Computed values

[MACE-MPA-0 (machine-learned potential)] Co3GaAl2 [P4/mmm]: lowest zone-center optical phonon frequency (negative if imaginary) = 139.4 cm^-1
[DFT-HSE06] BaIr2P2 [I4/mmm], on the lattice of BaIr2As2: computed bandgap energy = 0.00 eV
[DFT-r2SCAN] ZnK4Sb2 [R-3m, #166], +2% (10-10) biaxial strain: average volume per atom = 44.1 Å^3/atom
[DFT-PBEsol] AgZrMg4 [P4/mmm, #123]: DOS within ~0.2 eV of EF = 0.527 states/eV per atom, Voigt–Reuss–Hill shear modulus = 34.35 GPa, VRH-averaged elastic modulus E = 85.61 GPa, single-crystal elastic constant C11 = 89.78 GPa, single-crystal elastic constant C12 = 45.17 GPa, single-crystal elastic constant C13 = 44.43 GPa
[MACE-MPA-0 (machine-learned potential)] SnPbIn2K2 [P4mm, #99]: average volume per atom = 36.0 Å^3/atom
[DFT-r2SCAN] Ga3PdIr2 [P4/mmm, #123]: lattice parameter along the a axis = 2.914 Å, unit cell dimension c = 9.974 Å, crystallographic density Dx = 13.73 g/cc, mean NN distance = 2.631 Å
[DFT-r2SCAN] SnCdK2S4 [I-42m, #121]: average electron effective mass = 0.34 m₀
[r2SCAN0+SOC] Cd4HgSeTe4 [I-4], +2.4% uniaxial strain along [110]: computed bandgap energy = 1.73 eV
[SevenNet-0 (machine-learned potential)] SnPd5P [P4/mmm, #123]: average volume per atom = 16.0 Å^3/atom
[DFT-PBEsol] GdOBr (gadolinium oxide bromide) [P4/nmm, #129]: magnetic moment = 2.33 μB/atom
[DFT-PBEsol] Zn2AgHf [F-43m, #216]: bulk resistivity at room temperature = 20.9 uOhm cm
[HSE03+SOC] AlGa2ZnBa [I-4m2, #119], -1% axial strain in the [001] direction: DOS within ~0.2 eV of EF = 0.296 states/eV per atom, strain energy = 0.580 meV per atom, axial stress under uniaxial loading (tensile positive) = -0.765 GPa